Computed values

Formula; Symmetry; Case; Functional; Result
D019 WIr3; -; Ni_W, 1 in 6; r2SCAN; "unit cell dimension a 5.491 Å; lattice parameter c 4.388 Å; doped-site bond distance d_avg, averaged over the 12 nearest neighbours 2.735 Å; ΔV/V (per-atom volumes) -0.813 %"
Ca2MoN3; P-1; -; HSE06; "unit cell dimension a 5.776 Å; cell parameter along the b axis 5.913 Å; lattice parameter c 6.490 Å; mass density 4.014 g cm⁻³; mean nearest-neighbour distance 2.024 Å; shortest interatomic distance 1.793 Å"